At the r2SCAN level, SmPd5Zn2 (I4/mmm) (remark: 4f moments left out) shows a net moment of 0.00 μB/atom. According to r²SCAN+rVV10, MgCdSb4 (C2221) has a net moment of 0.00 μB/atom. According to r2SCAN, AuCu3-type ThSn3 (Pm-3m) has a net moment of 0.00 μB/atom. According to r²SCAN+rVV10, MgTeBr (P2/m) has a net moment of 0.00 μB/atom. At the r2SCAN level, MgAl2Si4C6 (P-3m1) shows a net moment of 0.00 μB/atom. According to r2SCAN, CaCo2MnO6 (Cm) (remark: the magnetic order is undecided) has a net moment of 0.30 μB/atom. At the r2SCAN level, MnGaN2 (Pna21) shows a net moment of 0.00 μB/atom. According to r²SCAN+U+rVV10, LuCuO3 (Pbcm) has a net moment of 0.00 μB/atom. At the PBEsol level, Tm2B5C (Pmc21) (remark: 4f moments left out) shows a net moment of 0.00 μB/atom. According to r2SCAN, Zn2SiAs2Se (I-4m2) has a net moment of 0.00 μB/atom. According to r2SCAN, Al2SeO6 (Pnnm) has a net moment of 0.00 μB/atom. At the r2SCAN level, Tl3VO4 (I-43m) shows a net moment of 0.00 μB/atom. According to r²SCAN+rVV10, half-Heusler HfRhBi has a net moment of 0.00 μB/atom. At the PBEsol level, TiTaO4 (Pmc21) shows a net moment of 0.16 μB/atom. According to r²SCAN+rVV10, SiSe4 (P-4) has a net moment of 0.00 μB/atom. According to r2SCAN, TlGaO3 (P63/mmc) has a net moment of 0.00 μB/atom.